Simulation summary

r2SCAN gives a substitutional Mg impurity at the Si site in alpha-quartz silicon dioxide (M$_{tot}$ = 1 μ_B at q = +1, M$_{tot}$ = 0 μ_B at q = 0) (remark: it has rearranged away from the named sites; the same atoms are lower as another defect; the spin is unsure; from an extrapolated curve; such values missed their lab check) a relaxation energy (charge +1, from the geometry of charge 0) of 0.75 eV and a Huang Rhys factor (charge +1, from the geometry of charge 0) of 18.